Computed values

Crystal, Space group, Functional, Remark, Bulk modulus [GPa]
monoclinic AgCu₃Rh, Cm, DFT-PBEsol, -, 173
orthorhombic Zn₃Fe₃RuOs₂Ta₃, Imm2, PET-OMat-S (machine-learned potential), -, 207
rhombohedral RhFeF₆, R3̄, DFT-PBEsol, -, 34
tetragonal Pd₂WTa, P4mm, PET-MAD-S 1.6 (machine-learned potential), doubtful: the cell is unstable against strain in DFT, 213
monoclinic Ga₃Zn₃SbAs₂S₃, Cm, DFT-PBEsol, -, 67
orthorhombic CaSr₅As₄P₂, Amm2, DFT-PBEsol, -, 46
CaIn2Ge2, P-3m1, DFT-PBEsol, -, 50
tetragonal CuRu₂Hf₃, P4/mmm, PET-OMat-S (machine-learned potential), -, 165
Cd4STe3, C2/m, PET-OMat-S (machine-learned potential), -, 45
cubic ordered Al₀.₂₅In₀.₇₅S, Pm3̄m, PET-OMat-S (machine-learned potential), -, 57
cubic Ga₂IrRu, Fm3̄m, PET-OMAD-S (machine-learned potential), -, 216
monoclinic InBi₂SbSe₆, Pm, DFT-PBEsol, -, 30
monoclinic InScYN₃, P2/m, MACE-MPA-0 (machine-learned potential), -, 166
hexagonal Zn₂BeSTe₂, P6₃mc, PBEsol+D3(BJ), -, 65
monoclinic In₃Se₂S₂, C2/m, DFT-PBEsol, -, 46
tetragonal GaZr₄Si, I422, DFT-PBEsol, -, 124
MgAg2TiSe4, I-4, DFT (r2SCAN), -, 52
orthorhombic Y₂ZnMg₃Si₄, Fmmm, hybrid DFT (HSE06), -, 77
tetragonal Ga₄InP₃As₂, I4̄m2, DFT-PBEsol, -, 75
orthorhombic ordered CaS₀.₂Se₀.₈, Immm, DFT-PBEsol, -, 54
hexagonal InZr₄GeN₂, P6̄m2, hybrid DFT (HSE06), -, 156
monoclinic Sn₄PbTe₅, C2/m, DFT-PBEsol, -, 46
tetragonal AgCuNi₆Co₄, I4/mmm, EAM (force field), -, 142
tetragonal SnInAg₂Ba, I4̄m2, PET-MAD-S 1.6 (machine-learned potential), -, 46
tetragonal Al₂SrTe₄, P4/nbm, PET-OMAD-S (machine-learned potential), -, 26
tetragonal Al₃AgY₄, I4/mmm, hybrid DFT (HSE06), -, 67
monoclinic Li₃H₃ICl₂Br₃, Cm, PET-OMat-S (machine-learned potential), -, 10
Ca2NiPd, Fm-3m, DFT-PBEsol, -, 59
orthorhombic Y₃MgN, Pmmm, PET-OMat-S (machine-learned potential), -, 56
tetragonal AlB₄P₄Sb, I4̄, PET-OMAD-S (machine-learned potential), -, 130
tetragonal Ga₂MoTi₃, P4/mmm, DFT-PBEsol, -, 143
orthorhombic AlZnCa₂, Cmcm, PET-OMAD-S (machine-learned potential), -, 39